DFT results

formula	symmetry	system	theory	remark	result
BiGaO3	R32	-	MACE-MPA-0+D3(BJ) (machine-learned potential)	-	volume 13 Å^3/atom
CdSn3O4	Amm2	-	r2SCAN	doubtful: it includes the strain energy of another functional's geometry	ΔE_f -1.3 eV per atom
ordered Zr0.75Ti0.25N	Pm-3m	-	PBEsol	-	near-Fermi-level density of states (DOS, window half-width ≈ 0.4 eV) 0.372 states/eV per atom
(110)-oriented β-YDS surface	C2/m	16.1 Å film	LDA	-	calculated minimum direct band gap 4.256 eV
Sb4Se3Te3	-	sheet	PBEsol	doubtful	ionization potential (IP) 5.1 eV
ordered W0.5Mo0.5S2	-	gallium at the tungsten position in a sheet, 16.7% Ga	PBEsol	-	calculated largest eigenvalue gap in the neighborhood of the Fermi level 0.994 eV; calculated gap between the highest occupied and lowest unoccupied levels 0.000 eV
(11-20)-oriented ordered In0.4Ga0.2Al0.4P surface	R3m	6.0 Å film	r²SCAN0+D4	-	electron affinity χ 4.3 eV
Au3AgIn	P3m1	neutral antisite indium on the gold sublattice (next to 3 Ag, 6 Au and 2 In), 30-atom cell	PBE	doubtful	near-Fermi-level density of states (DOS, window half-width ≈ 0.4 eV) 0.368 states/eV per atom
ordered WS1.5Se0.5	P3m1	neutral interstitial sulfur, 24-atom cell	PBE+rVV10L	-	calculated largest eigenvalue gap in the neighborhood of the Fermi level 0.302 eV; calculated gap between the highest occupied and lowest unoccupied levels 0.302 eV
Pt	Fm-3m	neutral Pt interstitial, 27-atom cell, from the pure elements	GFN1-xTB (tight binding)	-	E_form 3.6 eV
TiSe (titanium(II) selenide)	Pnma	(001) facet, 6.2 Å film	PBE	-	work function 3.9 eV
MoCrC2	P-3m1	neutral molybdenum vacancy defect, 36-atom cell	r2SCAN	-	near-Fermi-level density of states (DOS, window half-width ≈ 0.4 eV) 0.515 states/eV per atom